Simulation summary

| compound | symmetry | system | theory | remark | highest optical phonon frequency at Γ [cm⁻¹] |
|---|---|---|---|---|---|
| Li4CuNBrCl | Imm2 | -0.5% biaxial strain in the (010) plane | r2SCAN meta-GGA | without LO-TO splitting | 785 |